According to WC, CrPt6Tl (P4/mmm) has a magnetic moment of 0.3 μB/atom. According to LDA (VWN), Ti₂Co (I4/mmm) (uniaxial ε_[110] = +2.4%, ε_⊥ = 0) has a magnetic moment of 0.0 μB/atom. According to r2SCAN, Co2AlSn (P4/mmm) (P4/mmm order with 33% unlike pairs) has a magnetic moment of 0.4 μB/atom. According to PBEsol, GdCo₂Ge₂ (I4/mmm) (remark: not the ground state) has a magnetic moment of 1.4 μB/atom. At the vdW-DF2 level, KNp₂Te₆ (Immm) ((001) biaxial strain, ε = +1%) (remark: doubtful: the k-mesh, or the interpolation on it, may be too coarse) shows a magnetic moment of 0.7 μB/atom. At the LDA+U level, CrAlF₆ (P4/mmm) (P4/mmm ordered phase, 67% dissimilar pairs) shows a magnetic moment of 0.4 μB/atom. According to PBEsol, Ti₃Cu₄ (I4/mmm) (ε_[001] = -2.4%, uniaxial) has a magnetic moment of 0.0 μB/atom. At the MS-B86bl level, Gd₂AgZn (P4/mmm) ((001) biaxial strain, ε = -2%) shows a magnetic moment of 3.8 μB/atom. At the r2SCAN level, Fe2PtPd3Ir2 (Pmmm) shows a magnetic moment of 1.2 μB/atom. At the r2SCAN+rVV10 level, WV₂S₂Se₄ (P3m1) shows a magnetic moment of 0.2 μB/atom. According to SCAN, CrVO4-type PVO₄ (ferromagnetic alignment) has a magnetic moment of 0.3 μB/atom. At the r2SCAN+D3(BJ) level, Nb₂VSe₄Te₂ (P3m1) shows a magnetic moment of 0.1 μB/atom.